Task: estimate the MACE-MPA-0+D3(BJ) (machine-learned potential) result for lanthanum yttrium sulfide (LaYS3) (P3m1, #156).
Answer: Voigt–Reuss–Hill shear modulus 17.58 GPa, Young's modulus (Voigt–Reuss–Hill average) 48.53 GPa, second-order elastic constant C11 101.9 GPa, second-order elastic constant C12 69.88 GPa, second-order elastic constant C13 58.05 GPa and second-order elastic constant C33 64.89 GPa